First-principles data

| Crystal | Symmetry | System | Functional | Electronic DOS in a window of about ±0.4 eV centered on the Fermi energy [states/eV per atom] |
|---|---|---|---|---|
| Hf3Te2 (hafnium telluride) | I4/mmm | S replacing Te, 10% S substitution | rVV10 | 0.616 |